DFT results

According to r²SCAN, the (102) face of LaNi₂P₂ (lanthanum nickel phosphide) (I4/mmm, #139) (treated as non-magnetic) has a surface energy per unit area of 1.02 J/m².
At the r2SCAN+rVV10 level, the (103) surface of Ba3Ag2Si2Te8 (I-42d) shows a surface energy per unit area of 0.50 J/m².
At the r²SCAN level, the (131) face of Sc₂NbB₅ (scandium niobium boride) (Cmcm, #63) shows a surface energy per unit area of 2.72 J/m².
At the r²SCAN level, the Ga₂Al₂Sb₃As(001) surface (P4̄m2, #115) shows a surface energy per unit area of 0.77 J/m².
According to r²SCAN, the (011) surface of YTcB2 (Pnma) has a surface energy per unit area of 2.31 J/m².
At the r²SCAN level, the (110) surface of Hf2Zr2CuAu (Cmmm) shows a surface energy per unit area of 1.86 J/m².
At the r2SCAN+rVV10 level, the (010) surface of P4O6Se (P21/c) shows a surface energy per unit area of 0.15 J/m².
According to r²SCAN, the (100) surface of CaGe2O5 (Pbam) has a surface energy per unit area of 1.18 J/m².
At the r²SCAN level, the Sc₄AsSe₃(101̄0) surface (P6₃/mmc, #194) shows a surface energy per unit area of 0.86 J/m².
According to r2SCAN+rVV10, the Ga₃OCl₅(011) surface (P1̄, #2) has a surface energy per unit area of 0.15 J/m².
At the r²SCAN level, the (010) face of RhIrO₄ (rhodium iridium oxide) (Cmmm, #65) shows a surface energy per unit area of 1.43 J/m².
According to r²SCAN, the ordered Cd₀.₅Zn₀.₅Sb₂(014) surface (P2₁2₁2₁, #19) has a surface energy per unit area of 0.42 J/m².